Simulation summary

BaY2CuO5 (Pnma)
functional: r²SCAN
calculated energy gap: 1.61 eV

monoclinic BaO6Ra2Te (C2/m, monoclinic)
functional: HSE06
calculated energy gap: 4.91 eV